crystal; symmetry; theory; remark; result
strontium copper oxychloride; I4/mmm, tetragonal; B3LYP; of the electrons alone, at long wavelengths; "RI 1.95; refractive index anisotropy (Δn) 0.237"
scheelite-type europium(II) tungstate; -; PBE+U; -; calculated energy gap 0.0 eV